Computed values

[r²SCAN+U] O6Sr2TiV (C2/m, monoclinic): largest sphere-integrated spin magnetic moment = 0.77 Bohr magnetons
[r²SCAN+U] Ba2MoO6U (Fm-3m, cubic): largest sphere-integrated spin magnetic moment = 1.68 Bohr magnetons
[r²SCAN+rVV10] MgMnTe4 (P21/c): largest sphere-integrated spin magnetic moment = 4.40 Bohr magnetons, average spin splitting within 1 eV below the valence band maximum = 0.051 eV, mean spin splitting ⟨ΔEs⟩ of the empty bands (lowest 1 eV) = 0.075 eV, energy difference E_non-AM − EAM between the most stable non-altermagnetic and altermagnetic orders = 0.3 meV per magnetic atom
[r²SCAN+U] CoGaO4Rh (P4122, tetragonal): largest sphere-integrated spin magnetic moment = 2.51 Bohr magnetons, average spin splitting within 1 eV below the valence band maximum = 0.019 eV, mean spin splitting ⟨ΔEs⟩ of the empty bands (lowest 1 eV) = 0.028 eV, energy difference E_non-AM − EAM between the most stable non-altermagnetic and altermagnetic orders = 0.0 meV per magnetic atom
[r²SCAN+U+rVV10] Co4(C2O4)(PO4)2·2H2O (P21/c, monoclinic): largest sphere-integrated spin magnetic moment = 2.60 Bohr magnetons, energy difference E_non-AM − EAM between the most stable non-altermagnetic and altermagnetic orders = -1.4 meV per magnetic atom
[r²SCAN+U] HKO7Se2V (P21/m, monoclinic): largest sphere-integrated spin magnetic moment = 0.72 Bohr magnetons
[r²SCAN+rVV10] Ba2NiPaS5 (Cmc21, orthorhombic): largest sphere-integrated spin magnetic moment = 0.80 Bohr magnetons, energy difference E_non-AM − EAM between the most stable non-altermagnetic and altermagnetic orders = -36 meV per magnetic atom
[r²SCAN+U] Hf2O9Sr3V (C2/m, monoclinic): largest sphere-integrated spin magnetic moment = 0.77 Bohr magnetons